Calculated properties

Formula, Symmetry, Case, Functional, Remark, Formation energy [eV per atom]
orthorhombic lead tin selenide Pb5Sn2Se7, "Immm, No. 71", "Immm configuration, 48% heteroatomic pairs", BLYP, doubtful: it includes the strain energy of another functional's geometry, -0.58